Calculated properties

[vdW-DF3-opt2] Nb₄Fe₂NiPtSn₄ (I4̄, No. 82): formation energy referenced to the I4̄2d phases of Nb₂FePtSn₂ and Nb₂FeNiSn₂ = 6.425 meV atom⁻¹